Computed values

monoclinic Ga2S2Te (Cc), -1.5% uniaxial strain along [100] by HSE06 (remark: without LO-TO splitting) => top optical phonon 394 cm-1
α-magnesium hydride (P4_2/mnm) by HSEsol => calculated band gap 4.66 eV
monoclinic SnZr2S2Se4 (C2) by r2SCAN+D3(BJ) => energy of formation -1.22 eV/atom
rhombohedral SrNiAuCd (R3m), +4.5% biaxial strain in the (11-20) plane, other dimensions held by SevenNet-l3i5 (machine-learned potential) => energy relative to the unstrained cell 26.58 meV/atom, mean in-plane stress, positive in tension 3.581 GPa
tetragonal LiNi2P2 (I4/mmm), +4.5% biaxial strain in the (001) plane, other dimensions held by SG4 => density of states within about 0.2 eV of the Fermi level 0.534 states/eV per atom, energy relative to the unstrained cell 39.78 meV/atom, mean in-plane stress, positive in tension 10.32 GPa
orthorhombic AlB2P2As (Imm2), at 7.5 GPa by HSE06 => longest distance from B to its first shell of neighbours 2.047 Å, change in volume -5.134 %
trigonal ordered Sn0.5Ge0.5 (P3m1), at 3 GPa by PBEsol (remark: without LO-TO splitting) => top optical phonon 246 cm-1
Ta2MnVPt4 (Cmmm) by HSE06 => density of states within about 0.4 eV of the Fermi level 0.446 states/eV per atom, spin polarisation near the Fermi level -40.08 %, shear modulus (Hill average) 105.0 GPa, Young's modulus (Hill average) 272.8 GPa, highest zone-centre vibration of the computed cell 257.6 cm⁻¹, largest spin moment on one atom 4.012 μB